First-principles data

crystal	symmetry	system	theory	remark	result
ZnMg3Si2O8	Cm	+2% strain applied along the [001] axis	rigid-ion Morse (force field)	-	lowest optical phonon at the zone centre (negative if imaginary) 72.96 cm⁻¹
2H-SiGe	-	-	DFT (LDA)	doubtful: it includes the strain energy of another functional's geometry	energy relative to the zinc blende structure 11.61 meV/atom